First-principles data

compound & space group & system & functional & result \\
\hline
GaScN$_2$ & R-3m & - & LDA & volume 10 Å3/atom \\
MoWS$_3$Te & P3m1 & +0.75% shear strain between [1-100] and [0001] & LDA & hole effective mass m$_h$* harmonically averaged over directions 0.844 m_e \\
HfTiNi6 & P-6m2 & - & PBEsol & E$_f$ -0.5 eV/atom \\
Ga$_2$Sc$_2$YN$_5$ & Imm2 & - & LDA & E$_f$ -1.3 eV/atom \\